Calculations on rhombohedral Co2Ni4Cu (R-3m, No. 166) with Meep, on r2SCAN yield a wire grid polarizer contrast ratio at 365 nm of 26.1 dB and a TM transmittance of the wire-grid polarizer at 365 nm of 71 %.
With Meep, on r2SCAN, we obtain for hexagonal ScOsGe (P-62m, No. 189) (gap: HSE06, wavelength: 365, period: 100, width: 30, height: 200) a wire grid polarizer contrast ratio at 365 nm of 60.7 dB and a TM transmittance of the wire-grid polarizer at 365 nm of 53 %.
With Meep, on r2SCAN with the gap of HSE06, we obtain for Ca2FeIrO6 double perovskite a wire grid polarizer contrast ratio at 365 nm of 11.7 dB and a TM transmittance of the wire-grid polarizer at 365 nm of 72 %.
With Meep, on r2SCAN+U with the gap of HSE06, we obtain for trigonal TlCrTeO6 (P-31c, No. 163) a wire grid polarizer contrast ratio at 365 nm of 3.6 dB and a TM transmittance of the wire-grid polarizer at 365 nm of 89 %.
With Meep, on r2SCAN+rVV10, we obtain for SrPdSnSb (Cmcm) a wire grid polarizer contrast ratio at 365 nm of 18.5 dB and a TM transmittance of the wire-grid polarizer at 365 nm of 63 %.
Calculations on Sm-type Y (R-3m, No. 166) with Meep, on r2SCAN yield a wire grid polarizer contrast ratio at 365 nm of 22.7 dB and a TM transmittance of the wire-grid polarizer at 365 nm of 67 %.
With Meep, on r2SCAN with the gap of HSE06, we obtain for Pd2Se3 (Pmmn) a wire grid polarizer contrast ratio at 365 nm of 29.5 dB and a TM transmittance of the wire-grid polarizer at 365 nm of 65 %.
Calculations on Y6In2O (Fm-3m) with Meep, on r2SCAN yield a wire grid polarizer contrast ratio at 365 nm of 16.9 dB and a TM transmittance of the wire-grid polarizer at 365 nm of 64 %.
With Meep, on r2SCAN, we obtain for orthorhombic Co2Ge (Pnma, No. 62) a wire grid polarizer contrast ratio at 365 nm of 22.2 dB and a TM transmittance of the wire-grid polarizer at 365 nm of 65 %.
Calculations on BaV8O16 (P-1) (gap: own, wavelength: 365, period: 100, width: 30, height: 150) with Meep, on r2SCAN+U yield a wire grid polarizer contrast ratio at 365 nm of 9.0 dB and a TM transmittance of the wire-grid polarizer at 365 nm of 81 %.
Calculations on monoclinic Ag2CuFeO4 (P2/m, No. 10) with Meep, on r2SCAN+U with the gap of HSE06 yield a wire grid polarizer contrast ratio at 365 nm of 13.9 dB and a TM transmittance of the wire-grid polarizer at 365 nm of 73 %.
With Meep, on r2SCAN+rVV10, we obtain for orthorhombic Sc2BiTe (Pbcm, No. 57) a wire grid polarizer contrast ratio at 365 nm of 24.2 dB and a TM transmittance of the wire-grid polarizer at 365 nm of 67 %.
Calculations on tetragonal GdAgSb2 (P4/nmm, No. 129) (gap: HSE06, wavelength: 365, period: 100, width: 30, height: 150) with Meep, on r2SCAN yield a wire grid polarizer contrast ratio at 365 nm of 32.9 dB and a TM transmittance of the wire-grid polarizer at 365 nm of 65 %.
Calculations on Y4Fe2InGe4 (C2/m) with Meep, on r2SCAN yield a wire grid polarizer contrast ratio at 365 nm of 30.5 dB and a TM transmittance of the wire-grid polarizer at 365 nm of 65 %.
With Meep, on r2SCAN, we obtain for monoclinic Ho2Ni5B4 (C2/m, No. 12) a wire grid polarizer contrast ratio at 365 nm of 24.8 dB and a TM transmittance of the wire-grid polarizer at 365 nm of 65 %.
Calculations on Cu2SnTeSe2 (Imm2) with Meep, on r2SCAN yield a wire grid polarizer contrast ratio at 365 nm of 19.5 dB and a TM transmittance of the wire-grid polarizer at 365 nm of 69 %.
With Meep, on r2SCAN, we obtain for Ag2ZrAl (Fm-3m) a wire grid polarizer contrast ratio at 365 nm of 34.7 dB and a TM transmittance of the wire-grid polarizer at 365 nm of 64 %.
Calculations on tetragonal MnAl2Si (P42/mnm, No. 136) with Meep, on r2SCAN with the gap of HSE06 yield a wire grid polarizer contrast ratio at 365 nm of 41.5 dB and a TM transmittance of the wire-grid polarizer at 365 nm of 61 %.
With Meep, on r2SCAN, we obtain for Ta2NbC3 (Immm) a wire grid polarizer contrast ratio at 365 nm of 19.0 dB and a TM transmittance of the wire-grid polarizer at 365 nm of 70 %.
Calculations on rhombohedral La2Mn2Co15 (R-3m, No. 166) with Meep, on r2SCAN yield a wire grid polarizer contrast ratio at 365 nm of 30.0 dB and a TM transmittance of the wire-grid polarizer at 365 nm of 69 %.
With Meep, on r2SCAN+rVV10, we obtain for cubic Sc2AgHg (Fm-3m, No. 225) a wire grid polarizer contrast ratio at 365 nm of 20.1 dB and a TM transmittance of the wire-grid polarizer at 365 nm of 67 %.
Calculations on monoclinic Sc5SiSe5 (C2/m, No. 12) with Meep, on r2SCAN yield a wire grid polarizer contrast ratio at 365 nm of 22.9 dB and a TM transmittance of the wire-grid polarizer at 365 nm of 67 %.
Calculations on orthorhombic Mg3Zr5 (Pmm2, No. 25) with Meep, on r2SCAN yield a wire grid polarizer contrast ratio at 365 nm of 27.5 dB and a TM transmittance of the wire-grid polarizer at 365 nm of 67 %.
Calculations on hexagonal Cu3Si (P63/mmc, No. 194) with Meep, on r2SCAN yield a wire grid polarizer contrast ratio at 365 nm of 26.8 dB and a TM transmittance of the wire-grid polarizer at 365 nm of 67 %.